First-principles data

CoRuSi [P4/nmm] (biaxially strained by +1.5% in the (001) plane) was studied in PBEsol+DMFT, where its largest paramagnetic-state d-shell local moment at long times equals 0.305 Bohr magnetons, its largest instantaneous d-electron local moment equals 1.506 Bohr magnetons and its effective mass enhancement equals 1.458.

Within PBEsol+DMFT, Cu3S3TeV [R3m] is found to have a largest paramagnetic-state d-shell local moment at long times of 0.006 Bohr magnetons and a largest instantaneous d-electron local moment of 1.750 Bohr magnetons.

Ag3CoNi4 [P4mm] was studied in PBEsol+DMFT, where its largest paramagnetic-state d-shell local moment at long times equals 1.561 Bohr magnetons and its largest instantaneous d-electron local moment equals 1.829 Bohr magnetons.

Ni4ReY [F-43m] (same cell size and shape as YMnNi4) was studied in PBEsol+DMFT, where its largest paramagnetic-state d-shell local moment at long times equals 0.176 Bohr magnetons, its largest instantaneous d-electron local moment equals 1.057 Bohr magnetons and its effective mass enhancement equals 1.406.

Within PBEsol+DMFT, Pb2CuWO6 [Fm-3m] is found to have a largest paramagnetic-state d-shell local moment at long times of 0.912 Bohr magnetons and a largest instantaneous d-electron local moment of 0.967 Bohr magnetons.

Within PBEsol+DMFT, TiAg5 [Cmmm] is found to have a largest paramagnetic-state d-shell local moment at long times of 1.115 Bohr magnetons, a largest instantaneous d-electron local moment of 1.933 Bohr magnetons and an effective mass enhancement of 1.890.

Within PBEsol+DMFT, CrMn3P4 [Pm] is found to have a largest paramagnetic-state d-shell local moment at long times of 0.782 Bohr magnetons, a largest instantaneous d-electron local moment of 2.018 Bohr magnetons and an effective mass enhancement of 1.673.

Within PBEsol+DMFT, Ge2RuSn3Y3 [P-62m] (under uniaxial strain of +0.75% in the [1-100] direction) is found to have a largest paramagnetic-state d-shell local moment at long times of 0.076 Bohr magnetons, a largest instantaneous d-electron local moment of 1.434 Bohr magnetons and an effective mass enhancement of 1.026.